copper (space group Fm-3m, #225), randomly placed interstitial N atoms, c = 5.8/100 per lattice site by DFT (PBEsol) → minimum N–N nearest-neighbor distance 2.69 Å, minimum N–Cu nearest-neighbor distance 1.85 Å, minimum Cu–Cu nearest-neighbor distance 2.40 Å